Formula	Space group	Functional	Result
Hf2Ta2C3N	Pmmm, no. 47	PET-OMat-S (machine-learned potential)	lowest q = 0 optical phonon frequency ν_opt (minus sign if imaginary) 110.9 cm-1
K2TeBr4I2	I4/m, no. 87	r2SCAN	lowest q = 0 optical phonon frequency ν_opt (minus sign if imaginary) 18.27 cm-1; mean electronic dielectric constant ε_∞ 4.105; static refractive index n(0) averaged over directions 2.026; double refraction (n_e − n_o) 0.178